Computed values

We ran binary-encounter-Bethe (BEB) theory on G0W0 levels//ωB97X-D3(BJ) on gaseous WI6 (name: tungsten hexaiodide) (remark: not checked against measurements) and found that its Maxwellian electron-impact ionization rate coefficient at T$_e$ = 2 eV is 3.3e-15 m³/s, its Maxwellian electron-impact ionization rate coefficient at T$_e$ = 3 eV is 2e-14 m³/s, its Maxwellian electron-impact ionization rate coefficient at T$_e$ = 5 eV is 1e-13 m³/s and its Maxwellian electron-impact ionization rate coefficient at T$_e$ = 10 eV is 4e-13 m³/s.
When an yttrium dopant on an aluminum site next to a missing nitrogen atom in 2H-AlN (charge +1) is calculated with r²SCAN (remark: leaves out electrons in basins with no nucleus), the Al Bader charge averaged over 2 atoms located 2.4 Å from the center of the defect is 1.85 e, the Bader partial charge q on one aluminum atom lying 2.5 Å from the defect center is 2.07 e, the N Bader charge averaged over 3 atoms located 2.6 Å from the center of the defect is -2.26 e, the Bader partial charge q on one nitrogen atom lying 2.8 Å from the defect center is -2.39 e, the N Bader charge averaged over 4 atoms located 3.2 Å from the center of the defect is -2.39 e and the Al Bader charge averaged over 2 atoms located 3.3 Å from the center of the defect is 2.40 e.
When Pt migration by the vacancy mechanism in OsAl (Pm-3m) (on Os's site, paired with a vacancy of Os) is calculated with RPBE on r2SCAN geometries (remark: the same calculation in r2SCAN missed its lab check; an upper bound), the E$_a$ for diffusion at constant c$_v$ is 2.73 eV.
We ran HSE on interstitial O at the interface between SiO$_2$ and Si$_{0.5}$Ge$_{0.5}$(001) strained to the Si lattice (2.4 Å into the amorphous SiO2 from interface 1, bonded to 2 Si at charge 0, bonded to 2 Si at charge -2) (remark: one site in one model; one charge is only metastable; the defect moves or rebonds away from this site; its depth differs with its charge; this method missed its lab check) and found that its trap energy E$_T$ − E$_V$ for the 0/-1 transition, with respect to the Si$_{0.5}$Ge$_{0.5}$ valence band is -0.09 eV, its E$_C$ − E$_t$ (0/-1, Si$_{0.5}$Ge$_{0.5}$) is 0.83 eV, its (0/-1) charge transition level above the VBM of amorphous SiO$_2$ is 4.26 eV and its conduction band minimum of amorphous SiO$_2$ minus the (0/-1) charge transition level is 3.21 eV.